Calculated properties

Calculations on Fe_Cu at the (111) extrinsic stacking fault in copper (space group Fm-3m) with r²SCAN (remark: this method missed its lab check; an electronic state is unsure) yield a change in fault energy per 1% of sites, estimated for a dilute random solid solution of 1.4 mJ/m².
With r²SCAN, we obtain for Sb substituting for Ru at the (111) coherent twin boundary in ruthenium (space group Fm-3m) (remark: this method missed its lab check; the reference site may not be converged) a change in fault energy per 1% of sites, estimated for a dilute random solid solution of 21.8 mJ/m².
With r2SCAN (VASP), we obtain for hafnium replacing aluminum at the intrinsic stacking fault on the (111) plane in aluminum (space group Fm-3m) (remark: this method missed its lab check; the reference site may not be converged) a change in fault energy per 1% of sites, estimated for a dilute random solid solution of -13.2 mJ/m².
With r²SCAN, we obtain for La substituting for Rh at the (111) coherent twin boundary in rhodium metal (space group Fm-3m) (remark: this method missed its lab check) a change in fault energy per 1% of sites, estimated for a dilute random solid solution of -8.6 mJ/m².